First-principles data

tetragonal (P42/nmc) ZrO2:Sb with Sb at a cation-site fraction of 12.5% and compensating V_O at an O-site fraction of 3.12%, stress-free, one quasi-random Zr28Sb4O62 cell by r²SCAN+rVV10 (remark: the tetragonal cell is distorted, and is tetragonal only on average) => CN_eff(Sb) 4.0, average first-shell bond length of Sb 2.099 Å, CN_eff(Zr) 6.5, average first-shell bond length of Zr 2.144 Å, CN_eff(O) 3.2, average first-shell bond length of O 2.142 Å
monoclinic (P21/c) HfO2 with Sb on 18.8% of the cation sites and compensating vacancies on 4.69% of the O sites, stress-free, one quasi-random Hf26Sb6O61 cell by r²SCAN+rVV10 => CN_eff(Sb) 4.0, average first-shell bond length of Sb 2.089 Å, CN_eff(Hf) 6.5, average first-shell bond length of Hf 2.120 Å, CN_eff(O) 3.2, average first-shell bond length of O 2.119 Å
TiO2 in the rutile structure with Ti partially replaced by La and Sb (1 and 1, respectively, in 8 formula units), lowest arrangement found, stress-free, space group C2 by r²SCAN+rVV10 (remark: not checked against measurements; the rutile cell is partly reconstructed; functionals give different forms of the rutile cell) => CN_eff(Sb) 6, max. Sb displacement from ideal site 0.06 Å, average bond length dav of La 2.344 Å, d_min of La bonds 2.285 Å, CN_eff(La) 5.8, max. La displacement from ideal site 0.44 Å
monoclinic Hf0.5Zr0.5O2, space group P21/c, doped with antimony (6.25% of cation sites) and containing 1.56% compensating oxygen vacancies, stress-free, one quasi-random Hf15Zr15Sb2O63 cell by r²SCAN+rVV10 => CN_eff(Sb) 4.7, average first-shell bond length of Sb 2.153 Å, CN_eff(Hf) 6.7, average first-shell bond length of Hf 2.129 Å, CN_eff(Zr) 6.6, average first-shell bond length of Zr 2.139 Å
(Sb, N) co-doped anatase TiO2 (2 Sb_Ti + 2 N_O in 8 f.u.), lowest arrangement found, stress-free, space group Pmm2 by r²SCAN+rVV10 (remark: not checked against measurements) => CN_eff(Sb) 5.9, max. Sb displacement from ideal site 0.02 Å, max. N displacement from ideal site 0.12 Å, max. O displacement from ideal site 0.17 Å